DFT results

With r2SCAN meta-GGA, we obtain for an O vacancy with added H and F near the interface of GeO2 on Ge(001) (at a depth of 0.4 Å in amorphous GeO2 from interface 1) (remark: one site in one model; not checked against measurements) an E_b (>0 bound, free-atom H and F reference), q = +2 conserved of 7.77 eV, an E_b (>0 bound, free-atom H and F reference), q = +1 conserved of 6.68 eV, an E_b (>0 bound, free-atom H and F reference), q = 0 conserved of 7.26 eV, a binding energy (positive if bound) relative to a free H atom and a free F atom (Fermi level at the VBM of Ge) of 7.26 eV, a binding energy (positive if bound) relative to a free H atom and a free F atom (Fermi level at mid-gap of Ge) of 7.26 eV and a binding energy (positive if bound) relative to a free H atom and a free F atom (Fermi level at the CBM of Ge) of 7.26 eV.